Computed values

crystal  symmetry  functional  result
LiMg2InTe4  I-4  r2SCAN+rVV10  theoretical density 4.29 g cm⁻³; cohesive energy (E_coh) 3.12 eV per atom
Li2VO3  C2/m  r²SCAN  theoretical density 3.68 g cm⁻³; signed distance to the hull of all other phases (positive above) 45 meV atom⁻¹; cohesive energy (E_coh) 5.24 eV per atom